Compound	Space group	Method	Result
OsGe	P213	the study of doping limits (r2SCAN, against HSE06's band edges)	upper limit of the Fermi level under n-type doping, measured down from the CBM 0.79 eV; E<sub>pin</sub>(p-type) − E<sub>VBM</sub> -0.71 eV
Na2CdSiO4	I-42m	the study of doping limits (r2SCAN, against HSE06's band edges)	upper limit of the Fermi level under n-type doping, measured down from the CBM 0.08 eV; E<sub>pin</sub>(p-type) − E<sub>VBM</sub> 1.38 eV
Cd<sub>5</sub>Te<sub>4</sub>S	R3m, No. 160	the study of doping limits (r2SCAN, against HSE06's band edges)	upper limit of the Fermi level under n-type doping, measured down from the CBM -0.623 eV; E<sub>pin</sub>(p-type) − E<sub>VBM</sub> -0.19 eV
Pt<sub>2</sub>Sc<sub>2</sub>O<sub>7</sub>	Fd-3m, No. 227	the study of doping limits (r2SCAN, against HSE06's band edges)	upper limit of the Fermi level under n-type doping, measured down from the CBM 0.68 eV; E<sub>pin</sub>(p-type) − E<sub>VBM</sub> 0.14 eV
K<sub>2</sub>Zn<sub>3</sub>SiAs<sub>4</sub>	C222, No. 21	the study of doping limits (r2SCAN+rVV10, against HSE06's band edges)	upper limit of the Fermi level under n-type doping, measured down from the CBM 0.34 eV; E<sub>pin</sub>(p-type) − E<sub>VBM</sub> -0.11 eV
wurtzite-stannite Cu<sub>2</sub>MgSiS<sub>4</sub>	-	the study of doping limits (r2SCAN+rVV10, against HSE06's band edges)	upper limit of the Fermi level under n-type doping, measured down from the CBM 2.04 eV; E<sub>pin</sub>(p-type) − E<sub>VBM</sub> 0.14 eV
Cu<sub>2</sub>MgGeTe<sub>4</sub>	I-42m, No. 121	the study of doping limits (r2SCAN+rVV10, against HSE06's band edges)	upper limit of the Fermi level under n-type doping, measured down from the CBM 0.49 eV; E<sub>pin</sub>(p-type) − E<sub>VBM</sub> -0.07 eV
stannite-type Cu<sub>2</sub>MgSnS<sub>4</sub>	-	the study of doping limits (r2SCAN+rVV10, against HSE06's band edges)	upper limit of the Fermi level under n-type doping, measured down from the CBM 0.69 eV; E<sub>pin</sub>(p-type) − E<sub>VBM</sub> 0.17 eV
ZrGeO<sub>4</sub>	I4<sub>1</sub>/a, No. 88	the study of doping limits (r2SCAN, against HSE06's band edges)	upper limit of the Fermi level under n-type doping, measured down from the CBM 0.94 eV; E<sub>pin</sub>(p-type) − E<sub>VBM</sub> 1.20 eV
AgMg<sub>2</sub>InSe<sub>4</sub>	Cm, No. 8	the study of doping limits (r2SCAN+rVV10, against HSE06's band edges)	upper limit of the Fermi level under n-type doping, measured down from the CBM -0.05 eV; E<sub>pin</sub>(p-type) − E<sub>VBM</sub> 0.36 eV
spinel Y2MgS4	Fd-3m	the study of doping limits (r2SCAN, against HSE06's band edges)	upper limit of the Fermi level under n-type doping, measured down from the CBM -0.69 eV; E<sub>pin</sub>(p-type) − E<sub>VBM</sub> 0.79 eV
AgZnInTe<sub>3</sub>	Cm, No. 8	the study of doping limits (r2SCAN+rVV10, against HSE06's band edges)	upper limit of the Fermi level under n-type doping, measured down from the CBM 0.35 eV; E<sub>pin</sub>(p-type) − E<sub>VBM</sub> -0.04 eV; lower of the n-type and p-type doping limits -0.04 eV